First-principles data

Crystal; Case; Theory; Remark; Result
oxidation of the Si-H bond of Si(SiH3)3-H by H2O2 in HF-containing aqueous solution, Si(SiH3)3-H modelling Si; concerted oxidation pathway, 3 extra explicit waters, 1 mol L⁻¹ pre-associated etchant; ωB97M-V/SMD//B3LYP-D4; this method missed its lab check; "Gibbs energy barrier at 25 °C (largest rise from the reactants or any minimum reached first) 146.0 kJ/mol; log10 of the Eyring rate per bond in s⁻¹ (25 °C, 1 mol/L of preassociated etchant) -12.8"
clean W(110) + 7.1 Cl/nm²; recoil ejection of WCl from the surface, WCl kicked as a unit along the outward surface normal, shared ligands included, bound by 10 W-W, 1 W-Cl and 2 Cl-W bonds, W 1.93 Å below the topmost atom, 0.85 nm² supercell, T = 0 K, one 12.68 eV recoil trajectory; r2SCAN molecular dynamics; -; "greatest force pulling the WCl back 5.44 eV/Å; rise of the WCl at the greatest force 0.960 Å; angle of its flight from the normal (as the WCl comes clear) 40 degrees; kinetic energy of its lateral motion (as the WCl comes clear) 0.17 eV; kinetic energy of its rotation and vibration (as the WCl comes clear) 0.72 eV; kinetic energy of the slab (as the WCl comes clear) 1.50 eV"
monoclinic zirconia; Ge substitutional on Zr complexed with a Nb substitutional on Zr, charge 0, spin 1/2, about C1 symmetry, nucleus: O with 3 Zr at 2.09 to 2.17 Å, 2.54 Å from the atom with the most spin; hybrid DFT (HSE06); this charge is never the stable one; net p spin on the atom (in its PAW sphere) 0.026 electrons
monoclinic hafnium oxide; In substitutional on Hf complexed with a Nb substitutional on Hf, charge -1, spin 1/2, about C1 symmetry, nucleus: Hf with 7 O at 2.04 to 2.24 Å, 4.05 Å from the atom with the most spin; DD-PBE0 on HSE06 geometries; "hardly checked against measurements for such a metal; the isotropic part lacks core polarization"; "isotropic ¹⁷⁷Hf hyperfine coupling a 4.92 MHz; axial ¹⁷⁷Hf hyperfine coupling b (A∥ = a + 2b) 0.51 MHz"
*AlCl2F → *AlCl2 + *F on NiAl(100) (Al-terminated); -; harmonic transition-state theory on rev-vdW-DF2; this method missed its lab check on barriers; "log10 of the forward rate constant in s⁻¹ (200 °C) 8.0; log10 of the forward rate constant in s⁻¹ (300 °C) 8.9; log10 of the forward rate constant in s⁻¹ (400 °C) 9.6; log10 of the backward rate constant in s⁻¹ (300 °C, per site at unit coverages) 9.3; log10 of the reaction probability per collision from the gas (300 °C) 0.0"
Ga-Zn-O in the amorphous phase (Ga:Zn at. ratio 1:5); "Zn atom (neighbours O at 1.90, 1.92 and 2.00 Å; H at 1.69 Å; nearest metal Zn at 2.77 Å; 1.69 Å from the defect) at interstitial H (charge -1; as H on metal; nearest metals Zn at 1.7 Å, Ga at 1.8 Å, Zn at 2.2 Å, Zn at 3.0 Å and Zn at 3.1 Å)"; HSE06 ΔSCF on r2SCAN geometries; "not checked against measurements; a learned potential made the glass; usually not the lowest form at this charge; without the cell's charged background, about 0.2 eV higher per unit of positive charge"; core-level Zn 2p binding-energy shift (relative to its element's mean in the defect-free film) -0.28 eV
amorphous 3:2:1 indium-gallium-zinc oxide; In atom (bonded to 6 O at 2.04 to 2.54 Å), undefected host, quenched structure no. 3; DFT (r2SCAN); "such values missed their lab check, which had only other elements; a learned potential made the glass"; "quadrupole coupling C_Q of ¹¹⁵In -173 MHz; field-gradient asymmetry η 0.87"
Ga-Zn-O in the amorphous phase (Ga:Zn at. ratio 1:2); "15 O atoms (those within 4 Å of the defect) at an O vacancy holding two H (charge 0; as two H on metals; the missing O was bonded to 1 Ga and 3 Zn; nearest metals Ga at 1.7 Å, Zn at 2.2 Å, Zn at 2.4 Å, Zn at 2.5 Å and Zn at 3.3 Å)"; DFT (r2SCAN); "not checked against measurements; a learned potential made the glass; includes a lasting rearrangement of the glass"; mean initial-state O 1s binding-energy shift (relative to the same atoms without the defect) 0.13 eV